r2SCAN+rVV10 gives 2H-WSe2 (space group P63/mmc) with Sb replacing 2.08% of the Se atoms (6.7×10²⁰ cm⁻³) (bulk layered crystal, periodic array of neutral dopants, at the undoped r2SCAN+rVV10 lattice, site symmetry 3m) (remark: not checked against measurements) a mean bond distance between the antimony atom and its first neighbours of 2.737 Å, a Sb off-center displacement of 0.27 Å and an avg. NN bond length of the replaced host atom (undoped) of 2.533 Å.